DFT results

- tetragonal Al4PAs2Sb(100) [I-42m], 8.6 Å film: r²SCAN EA 4.79 eV